Simulation summary

crystal	symmetry	functional	remark	result
CdS7Zn6	R3m, no. 160	hybrid DFT (HSE06)	doubtful: it includes the strain energy of another functional's geometry	formation enthalpy -0.90 eV/atom
BaSr4SnS6	C2/m	DFT (r2SCAN)	-	average volume per atom 28.2 Å³ per atom